Q: What does GGA-PBEsol give for A15 Nb3Ge in Pm-3n?
A: The DOS near EF (about ±0.4 eV) is 1.100 states/eV per atom.

Q: What does GGA-PBEsol give for a neutral missing Ni atom (VNi) (13-fold site) in tetragonal Ni6In2N in P4/mmm (36-atom supercell)?
A: The DOS near EF (about ±0.4 eV) is 0.768 states/eV per atom.

Q: What does BEEF-vdW give for a neutral Se vacancy (next to 2 Hf and 1 Ta) in HfTaSnSe6 in Cm (27-atom cell)?
A: The DOS near EF (about ±0.4 eV) is 0.247 states/eV per atom.

Task: estimate the GGA-PBEsol result for a neutral native Cu interstitial (Cu_i) in cubic Cu6BiO8 in Fm-3m (30-atom supercell).
Answer: DOS near EF (about ±0.4 eV) 0.587 states/eV per atom

Q: What does HSE06 give for tetragonal Zr3TiN4 in I4/mmm?
A: The DOS near EF (about ±0.4 eV) is 0.337 states/eV per atom.

Q: What does r²SCAN give for a Ti substitutional on Sc (TiSc) (next to 10 Al and 3 Cu) in orthorhombic Sc2PdCuAl4 in Amm2 (1 of 8 replaced)?
A: The DOS near EF (about ±0.4 eV) is 0.363 states/eV per atom.

Task: estimate the r²SCAN result for a neutral missing Al atom (VAl) (next to 5 Al, 5 Cu and 2 Ir) in monoclinic MoIr4Cu3Al4 in C2 (36-atom supercell).
Answer: DOS near EF (about ±0.4 eV) 0.495 states/eV per atom

Q: What does r²SCAN give for VWSi4 in P4/mmm?
A: The DOS near EF (about ±0.4 eV) is 0.288 states/eV per atom.

Q: What does HSE06 give for a neutral Mo-on-S antisite defect (MoS) (next to 1 Re and 2 Ti) in a sheet of TiMoReS6 (27-atom supercell)?
A: The DOS near EF (about ±0.4 eV) is 0.101 states/eV per atom.

Q: What does r2SCAN+rVV10+SOC give for a neutral missing Ti atom (VTi) (12-fold site) in tetragonal HfTi3Cu2 in P4mm (24-atom supercell)?
A: The DOS near EF (about ±0.4 eV) is 0.849 states/eV per atom.

Q: What does rev-vdW-DF2 give for hexagonal SrCu in P6_3/mmc (remark: doubtful)?
A: The DOS near EF (about ±0.4 eV) is 0.570 states/eV per atom.

Q: What does r2SCAN+rVV10 give for triclinic W2TiMoTe8 in P1?
A: The DOS near EF (about ±0.4 eV) is 0.437 states/eV per atom.